formula; case; method; remark; result
reaction CH3C(O)CHC(CH2)O* + O* → CH2C(O)CHC(CH2)O* + OH* on the Mo(321) surface; -; optB88-vdW//rev-vdW-DF2; not checked against measurements; reaction energy (each species adsorbed separately) 0.42 eV
the reaction MoO(NH2)Cl3* + H* → MoO(NH2)Cl2* + HCl* on Mo/N-terminated β-Mo2N(001); -; rev-vdW-DF2; this method puts whole depositions too far uphill; reaction energy (each species adsorbed separately) 1.15 eV
Al(CH3)ClF(ads) → AlClF(ads) + CH3(ads) on mixed-terminated (Al/Rh) RhAl(110); -; r²SCAN+rVV10//rev-vdW-DF2; this method puts whole depositions too far uphill; reaction energy (each species adsorbed separately) 0.02 eV
conversion of adsorbed Hf(NH)Br2 to adsorbed Hf(HBr)NBr on the Hf/N-terminated HfN(100) surface; -; r²SCAN+rVV10//rev-vdW-DF2; "this method puts whole depositions too far uphill; the program warned about an electronic state"; reaction energy (each species adsorbed separately) 3.12 eV
dissociation of adsorbed AlClF2 into adsorbed AlClF and an adsorbed F atom on Al-terminated γ-TiAl(110); -; rev-vdW-DF2; this method puts whole depositions too far uphill; reaction energy (each species adsorbed separately) 0.45 eV
cleavage of hydrogen from surface-bound AlH2F, with AlHF and H both staying adsorbed, on RuAl(100) terminated by aluminum; -; RPBE//rev-vdW-DF2; this method puts whole depositions too far uphill; reaction energy (each species adsorbed separately) 0.46 eV
the reaction SiF2CH3* → CH3* + SiF2* on Si-terminated C54-TiSi2(111); -; optB88-vdW//rev-vdW-DF2; not checked against measurements; reaction energy (each species adsorbed separately) 0.41 eV
the reaction CH2NH* → CHNH* + H* on Si-terminated Mo5Si3(110); -; rev-vdW-DF2; not checked against measurements; reaction energy (each species adsorbed separately) 0.19 eV
decomposition of surface-bound SiHCH2CHCH2 to surface-bound CH2CHCH2 and SiH on silicon-terminated NiSi2(111); -; RPBE//rev-vdW-DF2; not checked against measurements; reaction energy (each species adsorbed separately) 0.34 eV
H–N bond cleavage in adsorbed NH, leaving H* and N*, on IrAl(110) with mixed Al/Ir termination; -; rev-vdW-DF2; not checked against measurements; reaction energy (each species adsorbed separately) 0.40 eV
hydroxylated monoclinic HfO2(-111), with 2.3 terminal OH and 2.3 bridging OH per nm²; reaction O-H* + ZrCl4 → O-ZrCl3* + HCl (first ligand exchange), 1.31 nm² cell; RPBE//r²SCAN+rVV10; not checked against measurements; "reaction energy (from the separated reactants to the separated products) -0.10 eV; reaction energy (from the separated reactants to the adsorbed products, before desorption) -0.08 eV; desorption energy of the gaseous product -0.02 eV"
the reaction CH3NCCH* → CH2NCCH* + H* on Ru(10-11); -; RPBE//rev-vdW-DF2; not checked against measurements; reaction energy (each species adsorbed separately) 0.15 eV
decomposition of surface-bound CH2C(CH2)N to surface-bound CH2CN and CH2 on silicon-terminated CoSi2(111); -; rev-vdW-DF2; not checked against measurements; reaction energy (each species adsorbed separately) 0.89 eV
fluorinated α-Al2O3(0001), with 15.3 F per nm²; ligand transfer F* + BBr3 → Br* + BFBr2, which hands Br to a top Al atom (originally bonded to 3 O and 3 F), 1.37 nm² cell; HSE06-D3(BJ)//r²SCAN+rVV10; "not checked against measurements; a surface atom is also pulled from its site"; reaction energy (from the separated reactants to the adsorbed products, before desorption) 1.56 eV
amorphous Si2N2O with 1.7 NH2, 3.4 OH and 3.4 NH per nm²; reaction O-H* + MoF6 → O-MoF5* + HF, 1.18 nm² cell; r²SCAN+rVV10; "not checked against measurements; its edge-sharing tetrahedra may be unusually reactive; one patch of a glass that a learned potential made; the slab has a lower form"; "reaction energy (from the separated reactants to the adsorbed products) -1.19 eV; reaction energy (from the separated reactants to the separated products) -0.57 eV; desorption energy of the gaseous product 0.63 eV"
amorphous Ta2O5 with 4.7 OH per nm²; reaction RuCpEt(CO)2 → Ru(C5H5)Et(CO)* + CO (RuCpEt(CO)2 = dicarbonyl(cyclopentadienyl)(ethyl)ruthenium), 1.27 nm² cell; rev-vdW-DF2//r²SCAN+rVV10; "not checked against measurements; one patch of a glass that a learned potential made; the slab has a lower form"; "reaction energy (from the separated reactants to the adsorbed products) 1.08 eV; reaction energy (from the separated reactants to the separated products) 1.27 eV; desorption energy of the gaseous product 0.18 eV"
dissociation of adsorbed SiH2SiH2 into 2 adsorbed SiH2 on the Si-terminated Mo3Si(110) surface; -; rev-vdW-DF2; not checked against measurements; reaction energy (each species adsorbed separately) -0.15 eV
the reaction SiHI* → SiH* + I* on Si-terminated ZrSi2(021) (axes c < a < b); -; r²SCAN+rVV10//rev-vdW-DF2; not checked against measurements; reaction energy (each species adsorbed separately) -1.05 eV
reaction Ni(tmeda)Cl* → Ni(tmeda)* + Cl* on Ni-terminated δ-Ni2Si(100) (axes b < a < c); tmeda: tetramethylethylenediamine; RPBE//rev-vdW-DF2; this method puts whole depositions too far uphill; reaction energy (each species adsorbed separately) -0.48 eV
amorphous TiO2 surface bearing 4.1 OH groups per nm²; reaction O-H* + RuCpEt(CO)2 → O-RuEt(CO)2* + CpH (RuCpEt(CO)2 = dicarbonyl(cyclopentadienyl)(ethyl)ruthenium), surface cell area 1.46 nm²; HSE06-D3(BJ)//r²SCAN+rVV10; "not checked against measurements; one patch of a glass that a learned potential made"; "reaction energy (from the separated reactants to the adsorbed products) -0.27 eV; reaction energy (from the separated reactants to the separated products) 0.72 eV; reaction energy (from the separated reactants to the separated products, with the surface annealed) 0.67 eV; desorption energy of the gaseous product 0.99 eV"
amorphous SiO2 surface bearing 4.1 OH groups per nm²; "reaction [C2H3O2]* + Ti(NMe2)4 → NMe2* + [C2H3O2]Ti(NMe2)3 (Ti(NMe2)4 = tetrakis(dimethylamido)titanium) at a full inhibitor layer of acetic acid (bound by AcOH + OH* → C2H3O2* + H2O; 3.4 per nm²), less one molecule per cell,, surface cell area 1.45 nm²"; HSE06-D3(BJ)//r²SCAN+rVV10; "not checked against measurements; one patch of a glass that a learned potential made; the slab has a lower form"; reaction energy (from the separated reactants to the adsorbed products) -1.23 eV
COOH* → CO* + OH* reaction on silicon-terminated IrSi(011) (axes b < a < c); -; optB88-vdW//rev-vdW-DF2; not checked against measurements; reaction energy (each species adsorbed separately) -0.86 eV
amorphous Si3N4 surface with 4.3 NH2 nm⁻² and 4.3 NH nm⁻²; "reaction [C7H5O2]* + HfCl4 → Cl* + [C7H5O2]HfCl3 at a full inhibitor layer of benzoic acid (bound by PhCOOH + NH2* → C7H5O2* + NH3; 4.3 per nm²), surface cell area 1.16 nm²"; r²SCAN+rVV10; "not checked against measurements; its edge-sharing tetrahedra may be unusually reactive; one patch of a glass that a learned potential made; the slab has a lower form"; "reaction energy (from the separated reactants to the adsorbed products) 0.69 eV; reaction energy (from the separated reactants to the separated products) 0.34 eV"
elementary step CH3CH2CH2CH2* + * → CH3CH2CH2CH* + H* on W(110); -; r²SCAN+rVV10//rev-vdW-DF2; not checked against measurements; reaction energy (each species adsorbed separately) -0.64 eV